Computed values

At the DFT-r2SCAN level, tetragonal silver aluminum tin sulfide AgAlSnS4 (space group I-4, tetragonal) shows a mass density of 3.75 g cm⁻³, a ΔE vs. competing phases of 28 meV per atom and an energy of cohesion of 3.77 eV/atom. According to Boltzmann equation in r2SCAN, Ruddlesden-Popper Sr2MnO4 (temperature: 300) (remark: without scattering by spins) has a r2SCAN BTE lattice thermal conductivity at 300 K, averaged over x, y and z of 10.64 W/m-K, a lattice thermal conductivity along the least conductive direction at 300 K (BTE, r2SCAN) of 7.84 W/m-K and a κ_L,max/κ_L,min at 300 K (r2SCAN, BTE) of 1.54. At the r2SCAN+rVV10 level, rhombohedral HgInAsSe (space group R3m, rhombohedral) shows a particle elongation (Gibbs–Wulff construction) of 1.09, an equilibrium crystal shape (ECS) flatness of 1, a Wulff area ratio A_{hkl}/A_total for the dominant form of 52 %, an average surface energy of the equilibrium crystal shape of 0.499 J/m², a formation energy ΔE_f for a 5 nm crystallite of -0.202 eV/atom and a degree of sphericity of the equilibrium crystal habit of 0.91. According to r2SCAN+rVV10, the (100) surface of P4S4 (space group P21/c) has a specific surface energy of 0.2 J/m².